Simulation summary

At the PBEsol level, Al5P2Sb3 (space group I-4m2) (remark: doubtful) shows an average electronic part of the relative permittivity of 10.79 and a mean long-wavelength refractive index of 3.284.
At the PBEsol level, ZnSe (zinc selenide) (space group Cm, no. 8) (remark: doubtful) shows an average electronic part of the relative permittivity of 7.310 and a mean long-wavelength refractive index of 2.704. When ZnSe (F-43m) is measured, the electronic permittivity is 6.1 (300 K) and the refractive index is 2.4 (mean value).
At the SG4 level, La2TeSeO6F2 (space group P1) shows an average electronic part of the relative permittivity of 3.121 and a mean long-wavelength refractive index of 1.767.
At the PBEsol level, Sn2TaNbO7 (space group Cm, no. 8) shows an average electronic part of the relative permittivity of 6.600 and a mean long-wavelength refractive index of 2.569.
At the PBEsol level, LiTiNO (space group Pmmn, no. 59) (remark: doubtful) shows an average electronic part of the relative permittivity of 9.049 and a mean long-wavelength refractive index of 3.008.
According to r2SCAN, ScCuTe2 (space group P-421m, no. 113) (remark: doubtful) has an average electronic part of the relative permittivity of 13.82 and a mean long-wavelength refractive index of 3.718.
At the EV93 level, Sc2InAl2N5 (space group R3m, no. 160) shows an average electronic part of the relative permittivity of 8.054, a mean long-wavelength refractive index of 2.838 and an extraordinary minus ordinary refractive index of -0.059.
According to PBEsol, SrCa3Sn2O8 (space group Pm, no. 6) has an average electronic part of the relative permittivity of 4.023 and a mean long-wavelength refractive index of 2.006.
At the LDA level, LiIrSe2 (space group P-3m1, no. 164) (in the unit cell of LiIrS2) (remark: doubtful) shows an average electronic part of the relative permittivity of 20.98 and a mean long-wavelength refractive index of 4.580.
At the PBEsol level, Cs3SbF6 (space group R3, no. 146) shows an average electronic part of the relative permittivity of 2.495, a mean long-wavelength refractive index of 1.580 and an extraordinary minus ordinary refractive index of -0.018.
At the PBEsol level, Ba2Sr2Bi2O (space group I4/mmm, no. 139) (remark: doubtful) shows an average electronic part of the relative permittivity of 11.10 and a mean long-wavelength refractive index of 3.331.
According to r2SCAN, Al3GaP4 (space group Amm2, no. 38) has an average electronic part of the relative permittivity of 7.556 and a mean long-wavelength refractive index of 2.749.
At the PBEsol level, BaSnTe2 (space group R-3m, no. 166) (remark: doubtful) shows an average electronic part of the relative permittivity of 11.68 and a mean long-wavelength refractive index of 3.417.
At the GAM level, ScSF (space group P4/nmm, no. 129) (remark: doubtful) shows an average electronic part of the relative permittivity of 8.069 and a mean long-wavelength refractive index of 2.841.
According to PBEsol, MgSnAsP (space group I212121) (on the lattice of MgGeAsP) (remark: doubtful) has an average electronic part of the relative permittivity of 9.938 and a mean long-wavelength refractive index of 3.152.
According to r2SCAN+D3(BJ), tetragonal YOF (space group P4/nmm) has an average electronic part of the relative permittivity of 3.213, a mean long-wavelength refractive index of 1.793 and an extraordinary minus ordinary refractive index of -0.122. In experiments on YOF (P4/nmm), the refractive index is 1.728 (tetragonal, at 589 nm, middle principal value).